Calculated properties

1. a-InGaZnO4 model prepared by cooling at 3 K/ps, O atom (bonded to 1 In, 1 Ga and 1 Zn; 3.56 Å from the defect) at interstitial H (charge -1; as a hydroxyl; nearest metals Ga at 2.6 Å, Ga at 2.6 Å, Zn at 3.1 Å, Zn at 3.1 Å and Zn at 3.2 Å): r2SCAN (remark: such values missed their lab check; a learned potential made the glass; metals trap two of the electrons, and in HSE06 such forms are almost never as stable as charge +1; includes a lasting rearrangement of the glass) quadrupole coupling C_Q of ¹⁷O -1.68 MHz, field-gradient asymmetry η 0.69
2. SiOCH model surface of methylated a-SiO2 (2.8 Si-CH3/nm², 1.4 OH/nm²), bis(ethylcyclopentadienyl)ruthenium adsorbed on a full inhibitor layer of bis(dimethylamino)dimethylsilane (bound by SiMe2(NMe2)2 + H* → SiC4H12N* + C2H7N; 0.7 per nm²), 1.45 nm² surface unit cell: rev-vdW-DF2//r2SCAN+rVV10 (remark: not checked against measurements; one patch of a glass that a learned potential made; the slab may have a lower form) molecular adsorption energy (negative if bound) -0.70 eV
3. Co at the Σ3 (111)[1-10] symmetric tilt grain boundary in bcc W, one solute atom per 0.70 nm²: RPBE (remark: only its sign in r2SCAN was checked against measurements) Rice-Wang change in the work of separation per solute atom (negative if embrittling) (solute left where the cleavage finds it) 0.34 eV
4. unsupported 6-cation-layer HfO2 (100) slab cleaved from the antipolar Pbca phase, indexed with a = 10.0 Å, b = 5.2 Å, c = 5.0 Å, clean slab biaxially strained by -1.5%: r2SCAN+rVV10 (remark: not checked against measurements; the k-mesh can miss a band edge) electron affinity (from the bulk band edge, face with the higher vacuum level) 3.26 eV, electron affinity (from the bulk band edge, face with the lower vacuum level) 2.91 eV
5. (0001) face of ruthenium with 25% of its hcp hollows filled by oxygen in a 2×2 superstructure, Cl atom (bonded to Ru of the surface; one of 3 alike) of reacted InCl3 (split into In (on Ru) and 3 × Cl (on Ru)), adsorbed at an areal density of 0.99/nm²: RPBE ΔSCF on r2SCAN+rVV10 geometries (remark: its lab check passed, but had no case like this; other products may be lower) core-level Cl 2p3/2 binding energy (from the Fermi level, calibrated to one measured line) 197.37 eV
6. silicon (100)-(2×1) surface in which every dimer carries one OH group and one hydrogen atom (OH always on the same side of the row), reaction Si-H* + Ru(EtCp)2 → Si-Ru(EtCp)* + EtCpH (Ru(EtCp)2 = bis(ethylcyclopentadienyl)ruthenium) at a full inhibitor layer of (dimethylamino)trimethylsilane (bound by SiMe3(NMe2) + H* → SiC3H9* + C2H7N; 3.4 per nm²), 1.18 nm² surface unit cell: ωB97M-V//r2SCAN+rVV10 (remark: not checked against measurements; from a constrained structure, not a true saddle) transition-state energy (relative to the separated reactants) 7.10 eV